DFT results

Sc$_6$Se$_5$S (C2/m) by DFT (r2SCAN) -> elastic constant C$_{11}$ 148 GPa, elastic constant C$_{12}$ 47.6 GPa, elastic constant C$_{13}$ 57.7 GPa, elastic constant C$_{22}$ 146 GPa, elastic constant C$_{23}$ 56.0 GPa, elastic constant C$_{33}$ 142 GPa
AgBa$_6$O$_2$ (C2/c) by r2SCAN+rVV10 -> Ba 5p electron count per atom (filled states) 5.9, barium 5p band centre (filled states only, Fermi level at zero) -14.32 eV, Ag 4d electron count per atom (filled states) 9.9, silver 4d band centre (filled states only, Fermi level at zero) -4.93 eV, O 2p electron count per atom (filled states) 5.3, oxygen 2p band centre (filled states only, Fermi level at zero) -3.88 eV
Cr$_2$NiTe$_2$ (Ibam) by r2SCAN+rVV10 -> net magnetization 0.00 μ_B/atom
NiMo$_2$TiP$_4$ (P-3m1) by DFT (r2SCAN) -> Ti 3d electron count per atom (filled states) 3.1, titanium 3d band centre (filled states only, Fermi level at zero) -2.26 eV, Mo 4d electron count per atom (filled states) 5.4, molybdenum 4d band centre (filled states only, Fermi level at zero) -3.40 eV, Ni 3d electron count per atom (filled states) 8.8, nickel 3d band centre (filled states only, Fermi level at zero) -2.98 eV
K$_2$Rb$_2$OCl$_2$ (I4/mmm) by r2SCAN with spin–orbit coupling -> energy separation of the spin-split valence bands 0.00 meV, linear-in-k valence-band spin-splitting parameter 0.00 eV Å, energy separation of the spin-split conduction bands 0.00 meV, conduction-band spin-splitting coefficient α 0.00 eV Å
CeSrRb$_2$Br$_8$ (P2/m) by r2SCAN+rVV10 -> ⟨V$_{Bader}$⟩(Rb) 29.1 Å³, ⟨V$_{Bader}$⟩(Sr) 20.4 Å³, ⟨V$_{Bader}$⟩(Ce) 18.8 Å³, ⟨V$_{Bader}$⟩(Br) 43.9 Å³
Mg$_4$Sb$_2$O$_9$ (P-1) by DFT (r2SCAN) -> B$_0$ 151 GPa
Ba2Cu6As5 (I4/mmm) by DFT (r2SCAN) -> unscreened Drude plasma frequency ħω_p 4.10 eV, unscreened plasma energy (minimum over polarisation directions) 2.57 eV, lowest plasmon energy 13.24 eV, LSPR quality factor −ε′/ε″ (λ = 633 nm) 0.17, opaque-surface solar absorptance α$_{sol}$ 49 %, luminous transmittance of a 10 nm thick film 63 %